Task: estimate the DFT (r2SCAN) result for interstitial O at the coincidence interface of NiAl(110) with O-terminated α-quartz SiO2(0001) (area per solute 1.74 nm², supercell with 15:8 surface cells, rotation angle 30°, in-plane strains in SiO2 of 2.9% and 0.8%) (remark: not checked against measurements; an idealized interface, with no sites tried inside the SiO2; the partner has distorted; the fracture surfaces are metastable; the conductor would break within itself first; the bare oxygen-rich face may have a lower form).
Answer: fracture-surface segregation energy of an interstitial solute relative to bulk NiAl, solute on the NiAl side (negative if bound) -4.14 eV